Calculated properties

Compound	System	Functional	Remark	Net Ru growth per cycle (400 °C) [atoms/nm²]
Ru-on-Ru(10-15) thermal ALD (Ru(PhEt)(chd) → CH3OH)	doses: 10 Pa for 2 s then 100 Pa for 10 s, with 5 s purges, PhEt: ethylbenzene, chd: 1,3-cyclohexadiene	a mean-field microkinetic model on RPBE//rev-vdW-DF2 (worse than guessing on published processes)	this model missed its lab check; every site acts as a step edge in the model; the precursor already loosens a ligand as it lands; the model has no sink for the precursor's carbon, so any that stays limits growth; unlimited, CVD-like growth from an endless supply of gas, with solid C favoured; not yet steady	390